r2SCAN+rVV10 predicts that a H dopant on a N site (HN) (site 4 of 4) in Ti3Mo5N8 (No. 25) (dopant: H, 12.5%) has a DOS near E_F (about ±0.4 eV) of 0.373 states/eV per atom.

GGA-PBEsol gives Cd9Zn2HgS12 (No. 8) a CBM effective mass of 0.12 m0.

AM05 gives GeSb2Se4 (R3m) (remark: doubtful: the gap is so narrow that the bands may be inverted) a hole effective mass m_h* harmonically averaged over directions of 0.142 m0.

PBE0@PBE gives a 2D sheet of MoSTe (No. 8) (2-layer slab) (remark: doubtful) an ionization potential (IP) of 5.01 eV.

GGA-PBEsol predicts that the (110) surface of YPtSb (F-43m) (9.2 Å film) has a nearest-neighbor distance averaged over all atoms of 2.736 Å, a distance between the top and bottom atomic planes of the slab of 7.156 Å and a min. internuclear distance of 2.665 Å.

GGA-PBEsol gives a Bi dopant on a Ge site (BiGe) in Mg2GeSiN4 (No. 7) (site fraction 1/4) an a of 5.156 Å, a lattice constant b of 5.497 Å, a unit-cell parameter c of 8.366 Å, a ⟨d⟩ from the doped site to its 4 NNs of 2.197 Å and a lattice volume change on a per-atom basis of 4.013 %.

GGA-PBEsol gives L12 FeNi3(111) (slab thickness = 4.0 Å) a nearest-neighbor distance averaged over all atoms of 2.387 Å, a distance between the top and bottom atomic planes of the slab of 1.954 Å and a min. internuclear distance of 2.387 Å.

PET-OMat-S (machine-learned potential) predicts that a neutral P vacancy in BaZn2P2 (I4/mmm) (25-atom cell, from the pure elements) has a defect formation enthalpy ΔH_f of 1.91 eV.

GGA-PBEsol predicts that a Mg dopant on an In site (MgIn) in CuPt-ordered In0.5Ga0.5As (site fraction 1/7) has a computed E_LUMO − E_HOMO of 0.000 eV.

PET-OMat-S+D3(BJ) (machine-learned potential) predicts that ordered Sn0.5Ge0.5O2(010) (No. 65) (slab thickness = 6.6 Å) has a surface formation energy of 1.14 J m-2.

revPBE predicts that the (110) surface of zinc-blende InP (F-43m) (8.3 Å film) has a computed band gap of 1.40 eV. Experimentally, bulk InP (F-43m) has a band gap of 1.35 eV (300 K).

r²SCAN gives the neutral Hf vacancy (VHf) in MgZn2-type HfAl2 (periodic cell with 36 atoms) (remark: doubtful: the average over energy may be far from the value at the Fermi level itself, and can even change the other way) a DOS near E_F (about ±0.4 eV) of 0.320 states/eV per atom.

GGA-PBEsol predicts that the (11-20) surface of PtIr (R-3m) (6.9 Å film) has a DOS near E_F (about ±0.2 eV) of 1.651 states/eV per atom.

GGA-PBEsol gives neutral interstitial C (C_i) in 4H-silicon carbide (No. 186) (periodic cell with 72 atoms) a total spin moment m_s of the cell of 1.919 μ_B and a max. atomic spin moment m_s of 0.475 μ_B.

PET-OMat-S (machine-learned potential) gives Al substituting for Ge in GeSi2O6 (C2) (1 in 4) a substitution energy of -2.00 eV.

DFT-LDA gives a Se dopant on a S site (SeS) (site 3 of 3) in ordered MoS0.75Te1.25 (No. 8) (site fraction 1/6) a computed widest band gap in the vicinity of the Fermi level of 0.543 eV and a computed E_LUMO − E_HOMO of 0.543 eV.

PET-OMat-S (machine-learned potential) predicts that Ti2HgSn (Pmmm) has a Voigt–Reuss–Hill shear modulus of 35.74 GPa, a polycrystalline Young's modulus (Hill) of 95.88 GPa and a ν (Hill average) of 0.341.

rev-vdW-DF2 predicts that a neutral W vacancy (site 2 of 3) in W3MoTe8 (Pmm2) (24-atom cell) has an average nearest-neighbor outward relaxation at the defect site of -0.078 Å and a largest displacement of a host atom of 0.268 Å.

r2SCAN+rVV10 gives the (11-20) surface of InAlPAs (R3m) (8.1 Å film) an electron affinity χ of 4.02 eV.

r²SCAN predicts that a P dopant on an O site (PO) in rutile germanium dioxide (No. 136) (dopant: P, 6.25%) has a computed widest band gap in the vicinity of the Fermi level of 0.843 eV and a computed E_LUMO − E_HOMO of 0.843 eV. When undoped GeO2 (rutile, P42/mnm) is measured, the band gap is 4.68 eV.

r2SCAN+SOC predicts that C40 tantalum disilicide(0001) (No. 180) (slab thickness = 8.8 Å) has a WF of 4.22 eV. In experiments on TaSi2 (P6222), the work function is 4.71 eV (298 K).

DFT-LDA gives InSc2N3(010) (No. 71) (slab thickness = 9.1 Å) a computed band gap of 1.11 eV.

DFT-LDA gives the (110) facet of thortveitite (scandium disilicate) (slab thickness = 10.3 Å) (remark: doubtful: it includes the strain energy of another functional's geometry) a surface formation energy of 1.18 J m-2.

GGA-PBE gives MgInAlO4(11-20) (No. 160) (slab thickness = 8.3 Å) a surface formation energy of 1.13 J m-2.